{"formula": "gas-phase dissociative ionization e⁻ + SiH(OMe) → Si(OMe)⁺ + H + 2 e⁻", "xc": "CCSD(T)//ωB97X-D3(BJ)", "remark": "not checked against measurements", "0 K thermochemical threshold energy [eV]": 9.39}
{"formula": "gas-phase EI fragmentation InClI2 + e⁻ → [InClI]⁺ + I + 2e⁻", "xc": "CCSD(T)//ωB97X-D3(BJ)", "remark": "not checked against measurements", "0 K thermochemical threshold energy [eV]": 10.27}
{"formula": "dipolar dissociation (DD) channel e⁻ + SnCl2Br2 → Br⁻ + [SnCl2Br]⁺ + e⁻ (gas phase)", "xc": "ωB97M-V//ωB97X-D3(BJ)", "remark": "not checked against measurements", "0 K thermochemical threshold energy [eV]": 8.22}
{"formula": "gas-phase electron-impact dissociative ionization PtCl2(CO) + e⁻ → Cl⁺ + PtCl(CO) + 2e⁻", "xc": "B2GP-PLYP-D3(BJ)//ωB97X-D3(BJ)", "remark": "not checked against measurements", "0 K thermochemical threshold energy [eV]": 15.42}
{"formula": "reaction InS(g) + e⁻ → In⁺(g) + S⁻(g) + e⁻", "xc": "CCSD(T)//ωB97X-D3(BJ)", "remark": "not checked against measurements", "0 K thermochemical threshold energy [eV]": 6.71}
{"formula": "gas-phase dissociative electron attachment e⁻ + SiMe3I → SiMe2I⁻ + CH3", "xc": "r²SCAN-D4//ωB97X-D3(BJ)", "remark": "not checked against measurements", "0 K thermochemical threshold energy [eV]": 1.94}
{"formula": "gas-phase dissociative electron attachment e⁻ + SbCl2(SMe) → SbCl2⁻ + SMe", "xc": "CCSD(T)//ωB97X-D3(BJ)", "remark": "not checked against measurements; a ground state's spin is unsure", "0 K thermochemical threshold energy [eV]": 0.64}
{"formula": "the gas-phase dissociative electron attachment e⁻ + CoO(OH)2 → Co(OH)2⁻ + O", "xc": "ωB97M-V//ωB97X-D3(BJ)", "remark": "not checked against measurements; unsure, as CCSD(T) disagrees", "0 K thermochemical threshold energy [eV]": 0.64}